compound  case  functional  unit-cell parameter a [Å]  mean nearest-neighbor separation [Å]  thickness d from the bottommost to the topmost atom [Å]  Se–neighbour distance averaged over the 5 closest atoms [Å]
lead selenide (PbSe)  isolated sheet  r2SCAN  4.384  2.792  2.818  3.039